With PBEsol+U, we obtain for the half-Heusler BiHoNi (110) surface (4.5 Å film) (remark: doubtful: it includes the strain energy of another functional's geometry) a surface energy σ of 0.59 J m-2. Calculations on La2Mo2C3 (C2/m) with vdW-DF-cx yield a computed E_gap of 0.00 eV. With HSE06, we obtain for monoclinic IrO₅SrZn (C2/c) an electronic DOS in a window of about ±0.4 eV centered on the Fermi energy of 0.009 states/eV per atom and a max. atomic spin moment m_s of 1.386 Bohr magnetons. With HSE06, we obtain for Zn_Ag in rhombohedral Ag₃Bi₂CsRb₂ (R3̄m) (1 in 12) (remark: doubtful) a substitution energy E_sub of 0.95 eV. Calculations on Ta5Mo2 (R-3m) with EAM (force field) yield an average volume per atom of 17.3 Å³/atom. Calculations on a zinc substitutional on boron in BaB$_{2}$VO$_{6}$ (R$\bar{3}$) (substitution level 1/8) with r²SCAN yield a total spin magnetic moment of the cell of 3 Bohr magnetons and a max. atomic spin moment m_s of 0.928 Bohr magnetons. With TASK, we obtain for Ga_Ge (8-fold site) in tetragonal Ge₃Sr₅ (I4/mcm) (1 in 12) an electronic DOS in a window of about ±0.4 eV centered on the Fermi energy of 0.471 states/eV per atom. With HSE06, we obtain for the (010) surface of Hf2ZrTiN2 (Amm2) (11.2 Å film) a work function φ of 3.56 eV. Calculations on V2PdAuNi8 (P-4m2) with r²SCAN yield a ρ of 10.29 g/cm³, a mean nearest-neighbour (NN) spacing of 2.433 angstrom, an average distance between Pd and its 16 nearest neighbours of 2.738 angstrom and an average distance between Au and its 16 nearest neighbours of 2.763 angstrom. Calculations on Zr_Ru× in cubic Ru₂ScZr (Fm3̄m) (32-atom cell, from the pure elements) with r²SCAN yield a formation energy of 2.62 eV. With HSE06, we obtain for Sn_Si (4-fold site) in rhombohedral CoGe₂PdSi₂ (R3m) (1 in 8) a substitution energy E_sub of 0.43 eV. With rMS-RPBEl, we obtain for the cubic InMgScZn (110) surface (F4̄3m) (21.6 Å film) (remark: doubtful) an electronic DOS in a window of about ±0.2 eV centered on the Fermi energy of 0.384 states/eV per atom.